Simulation summary

* intermetallic ThMo<sub>2</sub> in Fd-3m, No. 227: PBEsol bulk elastic modulus 156 GPa
* GeSiS<sub>3</sub> in Pc, No. 7: r2SCAN+rVV10 atomic volume 24.2 A^3/atom
* rubidium indium telluride (RbInTe<sub>2</sub>) in I4/mcm, No. 140: HSE06 theoretical direct band gap 2.17 eV, theoretical band gap including spin-orbit coupling 1.58 eV
* sodium dysprosium oxide (NaDyO<sub>2</sub>) in C2/c, No. 15: r2SCAN+rVV10 CBM effective mass 0.67 m0
* osmium zinc aluminum silicide (Os<sub>4</sub>ZnAl<sub>6</sub>Si) in P1, No. 1: DD-r2SCANH with spin-orbit coupling theoretical bandgap energy 0.94 eV
* Ge<sub>4</sub>Si<sub>5</sub>O<sub>18</sub> in C2, No. 5, (001) face: r²SCAN surface energy per unit area 0.63 J/m^2
* niobium oxide (Nb<sub>2</sub>O<sub>3</sub>) in R-3, No. 148, (10-11) face, on: cation: r²SCAN (remark: with the H2O split) H<sub>2</sub>O adsorption energy at a metal or metalloid cation site -1.69 eV, cation-site adsorption energy of CO relative to that of H<sub>2</sub>O 0.75 eV
* Zn<sub>2</sub>GeSiP<sub>4</sub> in I-4, No. 82: r2SCAN+rVV10 surface energy of the most stable (001) termination 0.98 J/m^2
* Cu<sub>2</sub>HgGeTeS<sub>3</sub> in Cm, No. 8: HSE06 theoretical bandgap energy 0.91 eV
* intermetallic Cu<sub>3</sub>In<sub>5</sub>Sn in P3m1, No. 156: r²SCAN theoretical bandgap energy 0.00 eV
* lanthanum bismuth oxide (La<sub>5</sub>Bi<sub>2</sub>O<sub>12</sub>) in C2/m, No. 12: r2SCAN+rVV10 atomic volume 16.5 A^3/atom
* cesium tantalum sulfide (CsTaS<sub>3</sub>) in P2<sub>1</sub>, No. 4: DD-r2SCANH with spin-orbit coupling theoretical bandgap energy 1.64 eV
* intermetallic YPu<sub>2</sub> in P6/mmm, No. 191: r²SCAN maximum local moment m<sub>max</sub> 5.46 μB, saturation magnetization 0.00 T, spin polarization ratio at the Fermi energy (absolute value) 0.00 %, E(lowest non-FM order) − E(FM) -95.8 meV per magnetic atom
* BeSi4O9 in C2: r²SCAN crystallographic density D<sub>x</sub> 2.64 g cm⁻³, formation energy with respect to competing phases 17 meV atom⁻¹, cohesive energy E<sub>c</sub> 6.41 eV/atom
* calcium magnesium cadmium oxide (Ca<sub>3</sub>MgCdO<sub>5</sub>) in Cm, No. 8, face: (3 0 1): a search for surface states (r2SCAN) theoretical total in-gap energy width of surface states 0.75 eV, theoretical in-gap extent of occupied surface states above the bulk VBM 0.10 eV, theoretical in-gap extent of unoccupied surface states below the bulk CBM 0.66 eV
* intermetallic Pr<sub>2</sub>IrAg in P4/mmm, No. 123: r²SCAN crystallographic density D<sub>x</sub> 9.79 g cm⁻³, formation energy with respect to competing phases 88 meV atom⁻¹, electronic DOS g(E<sub>F</sub>) 0.76 per eV per atom
* calcium magnesium nitride (CaMg<sub>5</sub>N<sub>4</sub>) in P6<sub>3</sub>/mmc, No. 194: HSE06 theoretical direct band gap 1.01 eV
* AgBO<sub>2</sub> in P2<sub>1</sub>/c, No. 14: r²SCAN magnetic moment per atom 0.00 μB per atom
* palladium silver telluride (Pd<sub>11</sub>Ag<sub>24</sub>Te) in Cm, No. 8: r²SCAN bulk elastic modulus 119 GPa
* CsSe3S3 in C2/c: r2SCAN+rVV10 enthalpy of formation -0.35 eV/atom
* ZnGeBr<sub>6</sub> in C2/c, No. 15: HSE06 theoretical bandgap energy 4.30 eV
* scandium hafnium nitride (Sc<sub>6</sub>Hf<sub>2</sub>N<sub>7</sub>) in P3m1, No. 156: r²SCAN shear modulus 134 GPa, E-modulus 327 GPa
* CaBe2N2 in P4/mbm: HSE06 theoretical direct band gap 2.51 eV
* cesium lutetium hydride (Cs<sub>3</sub>LuH<sub>6</sub>) in I4/m, No. 87, (132) face: r²SCAN EA (semi-local DFT) 1.64 eV, ionisation potential from a semi-local functional 4.83 eV